## Y₈IrGa₂ (space group C2/m)
DFT-r2SCAN results
Drude plasma frequency: 1.72 eV
rms Fermi velocity ⟨v_F²⟩^(1/2): 2.21 ×10⁵ m/s
ρλ: 39.4 ×10⁻¹⁶ Ω m²
lowest plasma frequency ω_p: 1.60 eV
ħω_p (max): 1.89 eV
ρ_0λ along the best axis: 34.6 ×10⁻¹⁶ Ω m²

## Mo₂Ir₃B₅ (space group Imm2)
DFT-r2SCAN results
Drude plasma frequency: 4.00 eV
rms Fermi velocity ⟨v_F²⟩^(1/2): 4.51 ×10⁵ m/s
ρλ: 15.2 ×10⁻¹⁶ Ω m²
lowest plasma frequency ω_p: 3.42 eV
ħω_p (max): 4.41 eV
ρ_0λ along the best axis: 13.9 ×10⁻¹⁶ Ω m²